{"formula": "B8 AlAs", "case": "+2.4% biaxial (0001) strain at constant perpendicular cell length", "xc": "DFT (PBEsol)", "lowest zone-center optical phonon frequency (negative if imaginary) [1/cm]": 144.4}
{"formula": "SrSnSeO6", "sg": "P312", "case": "on the lattice of CaSnSeO6", "xc": "DFT (r2SCAN)", "lowest zone-center optical phonon frequency (negative if imaginary) [1/cm]": 98.84, "average high-frequency dielectric constant": 3.405, "directionally averaged long-wavelength refractive index": 1.845, "birefringence (ne − no)": -0.166}